| Formula | Space group | Case | Functional | Remark | Vacancy–solute binding energy, positive for attraction [eV] |
|---|---|---|---|---|---|
| TaN | P-62m | Ge migration by the vacancy mechanism, on Ta's site, paired with a vacancy of Ta | DFT (r2SCAN) | not checked against measurements; may not be converged with the cell's size; a structure wasn't relaxed in its final electronic state | -0.29 |
| AlIr | Pm-3m, No. 221 | Mo diffusing by the vacancy mechanism, substituting for Al, as a complex with a vacant Al site | PBEsol on r2SCAN geometries | not checked against measurements | 0.12 |
| TaSi₂ | P6₂22, No. 180 | Y diffusing by the vacancy mechanism, substituting for Ta, as a complex with a vacant Ta site | RPBE on r2SCAN geometries | not checked against measurements | 0.22 |
| Ta₂C | P-3m1, No. 164 | Mg diffusing by the vacancy mechanism, substituting for Ta, as a complex with a vacant Ta site | DFT (r2SCAN) | not checked against measurements | 0.74 |
| Al₃Ni₂ | P-3m1, No. 164 | La diffusing by the vacancy mechanism, substituting for Al, as a complex with a vacant Al site | DFT (r2SCAN) | not checked against measurements; the host rearranges differently round the pair and the lone vacancy | 3.19 |
| AlRh | Pm-3m, No. 221 | Ge diffusing by the vacancy mechanism, substituting for Al, as a complex with a vacant Al site | DFT (r2SCAN) | not checked against measurements | 0.42 |
| AlSc | Pm-3m, No. 221 | Pd diffusing by the vacancy mechanism, substituting for Sc, as a complex with a vacant Sc site | PBEsol on r2SCAN geometries | not checked against measurements; may not be converged with the cell's size | 0.07 |
| MoC | P-6m2 | Rh migration by the vacancy mechanism, on Mo's site, paired with a vacancy of Mo | RPBE on r2SCAN geometries | not checked against measurements | 0.50 |
| WSi₂ | I4/mmm, No. 139 | K diffusing by the vacancy mechanism, substituting for Si, as a complex with a vacant Si site | PBEsol on r2SCAN geometries | not checked against measurements; may not be converged with the cell's size | 1.16 |
| NiSi₂ | Fm-3m, No. 225 | Co diffusing by the vacancy mechanism, Co substituting for Si together with an Si vacancy as the initial state, whose lowest-energy solute-vacancy complex places Co on an Ni site | PBEsol on r2SCAN geometries | not checked against measurements; the host rearranges differently round the pair and the lone vacancy | 0.57 |
| Mo3Si | Pm-3n | W migration by the vacancy mechanism, on Mo's site, paired with a vacancy of Mo | DFT (r2SCAN) | not checked against measurements | 0.03 |
| WC | P-6m2 | Sc migration by the vacancy mechanism, on W's site, paired with a vacancy of W | optB86b-vdW on r2SCAN geometries | not checked against measurements; may not be converged with the cell's size | 0.65 |
| VN | P-6m2, No. 187 | Be diffusing by the vacancy mechanism, substituting for N, as a complex with a vacant N site | PBEsol on r2SCAN geometries | not checked against measurements; a structure wasn't relaxed in its final electronic state | 1.08 |
| AlOs | Pm-3m, No. 221 | Be diffusing by the vacancy mechanism, substituting for Al, as a complex with a vacant Al site | optB86b-vdW on r2SCAN geometries | not checked against measurements; in the lowest pair an atom of Os has filled the Al vacancy and left its own site empty | 0.03 |
| AlTi₂C | P6₃/mmc, No. 194 | Sn diffusing by the vacancy mechanism, substituting for Al, as a complex with a vacant Al site | RPBE on r2SCAN geometries | not checked against measurements | 0.13 |
| Pd2Si | P-62m | Sb migration by the vacancy mechanism, on Pd's site, paired with a vacancy of Pd | PBEsol on r2SCAN geometries | not checked against measurements; the host rearranges differently round the pair and the lone vacancy | 0.47 |